1. F-covered monoclinic HfO2(-111), 18.3 F atoms/nm², reaction Hf(acac)3* + F* + Hacac(g) → Hf(acac)4* + HF(g) at a top Hf atom (originally bonded to 6 F; already out on the surface, 6.3 Å from its lattice site), in a rebuilt form of the surface, 1.31 nm² cell: ωB97M-V//r2SCAN+rVV10 (remark: not checked against measurements; a state may be metastable; crowded by its periodic images; the surface has many rebuilt forms, and lower ones may exist; the surface is metastable, as it has a lower form) reaction energy of ligand uptake 0.48 eV